V3Cr2B6 in Cmmm / r2SCAN meta-GGA / R(450 nm) 45 % / R(550 nm) 51 % / R(633 nm) 54 % / R(650 nm) 54 %